Task: estimate the r2SCAN meta-GGA result for Y4LuP5 (I4/m) (+1% biaxial strain in the (001) plane).
Answer: volume 23 Å³ per atom

Task: estimate the DFT (PBEsol) result for Zn2SeTe (#115).
Answer: volume 25 Å³ per atom